Simulation summary

crystal  symmetry  method  E_form [eV/atom]
K2BaCd2O4  #12  r2SCAN  -1.62
Na3IF2  P-3m1  LDA  -2.24
Sc2Ga2InN5  Immm  PBEsol  -0.78
BaSr3SbBr5  #44  r2SCAN  -2.26